## chalcopyrite ZnGeP₂ (I4̄2d, #122)
DFT-PBE results
lattice parameter a: 5.501 Å
c-axis lattice parameter: 10.84 Å
theoretical density: 4.049 g/cm³
⟨dNN⟩: 2.364 Å
shortest interatomic distance: 2.358 Å
expt.: a = 5.465, c = 10.708 Å (chalcopyrite, single crystal), density = 4.17 g/cm³ (chalcopyrite)

## PtSSe (P3̄m1, #164), substitutional vanadium on the Pt site, 1-in-8 replacement
PBE+D3(BJ) results
DOS within ~0.4 eV of EF: 0.266 states/eV per atom
spin polarization P close to the Fermi level: 32.65 %
M_tot per cell: 1.537 μ_B
maximum site-projected spin moment: 1.528 μ_B

## BiSb3Te6 (Cm)
DFT-PBEsol results
lattice parameter a: 15.18 Å
lattice parameter b: 4.257 Å
c-axis lattice parameter: 9.744 Å

## α-CaAlF₅, substitutional Pb on the Al site, 1-in-4 replacement
SCAN results
M_tot per cell: 1 μ_B
maximum site-projected spin moment: 0.322 μ_B

## In2TeS (Pmn21), (100) surface, 8.4 Å film
PW91 results
electron affinity (EA): 4.58 eV

## LaLuAl₂O₆ (Imm2, #44)
MACE-MPA-0 (machine-learned potential) results
remark: doubtful: the cell and its end members may not have kept one structure
ΔE_mix vs. Imma LaAlO₃ and Imma LuAlO₃: 20.46 meV atom⁻¹

## In3Al3AsP5 (Cm)
HSE06@PBE results
computed band gap: 2.23 eV

## (010) ordered Bi₂S₁.₅Te₁.₅ surface (Cm, #8), 8.4 Å thick layer
DFT-HSE06 results
valence band maximum below the vacuum level: 5.28 eV

## CuTe2Br (P21/c), (010) surface, 4.8 Å film
DFT-PBE results
valence band maximum below the vacuum level: 5.44 eV

## ordered Mg₀.₅Cd₀.₅Al₀.₅In₁.₅S₄ (R3m, #160)
DFT-PBE results
ΔE_mix vs. F4̄3m MgCdIn₄S₈ and F4̄3m MgCdAl₄S₈: 13.17 meV atom⁻¹

## ordered Sr₀.₅Ca₀.₅TiO₃ (I4̄2m, #121), substitutional Ba on the Sr site, 1-in-4 replacement
DFT-PBE results
lattice parameter a: 5.496 Å
c-axis lattice parameter: 7.899 Å
mean dopant–neighbour distance over the 12 closest atoms: 2.811 Å
ΔV/V (per-atom volumes): 1.023 %

## AsI₃ (P3̄1m, #162), ultrathin sheet, 1 layer thick
DFT (LDA) results
valence band maximum below the vacuum level: 6.37 eV

## (101̄0) HfTi₂N₃ surface (P3̄m1, #164), 10.6 Å thick layer
BLYP results
work function Φ: 3.34 eV

## (010) M'-YTaO₄ surface, 5.4 Å thick layer
DFT-PBEsol results
⟨dNN⟩: 1.942 Å
film thickness t from the outermost nuclear positions: 4.522 Å
shortest interatomic distance: 1.838 Å

## InGaS2 (R3m), sheet, 2 layers
HSE06@PBE results
computed smallest direct gap: 2.299 eV

## ordered Hf₀.₅Ti₀.₅S₂ (P3̄m1, #164), substitutional Sb on the Hf site, 11.1% Sb doping
PBE+D3(BJ) results
remark: doubtful: the moment doesn't fit the electron count, so bands are partly filled on this k-mesh
M_tot per cell: 0.556 μ_B
maximum site-projected spin moment: 0.074 μ_B

## (111) L12 WCo₃ surface, 6.2 Å thick layer
DFT-PBE results
DOS within ~0.2 eV of EF: 1.182 states/eV per atom
spin polarization P close to the Fermi level: -48.18 %
maximum site-projected spin moment: 0.775 μ_B

## (112̄0) CoAuIn₄ surface (R3̄m, #166), 9.1 Å thick layer
DFT-r2SCAN results
work function Φ: 4.31 eV

## ScIn2Ga3Al6P12 (P1)
PET-OMat-S (machine-learned potential) results
Voigt–Reuss–Hill shear modulus: 36.34 GPa
E_Hill: 93.50 GPa
maximum zone-centre phonon frequency ω_max of the modelled cell: 427.7 cm⁻¹
ΔE_mix vs. Pm InGaAl₂P₄ and Pm ScGaAl₂P₄: 0.184 meV atom⁻¹

## (001) PtNi₂ surface (P2/m, #10), 12.5 Å thick layer
vdW-DF-cx results
remark: doubtful: it includes the strain energy of another functional's geometry
E_surf: 2.14 J/m^2

## ZnCl₂ (R3̄m, #166), ultrathin sheet, 1 layer thick
HSE06@PBE results
electron affinity (EA): 2.84 eV

## Al₂NP (R3̄m, #166), neutral P antisite on the Al site, 28-atom supercell, referenced to the pure elements
DFT-PBE results
remark: doubtful: it includes the strain energy of another functional's geometry
E_f: 0.52 eV

## HfSnS4 (I41/a), (110) surface, 6.6 Å film
DFT-PBE results
electron affinity (EA): 5.40 eV

## Hf₂TiCN₂ (P3̄m1, #164), neutral N monovacancy, 24 atoms per supercell
DFT-PBEsol results
average outward relaxation of the first-neighbor shell around the defect: 0.073 Å
largest atomic shift in the host crystal: 0.109 Å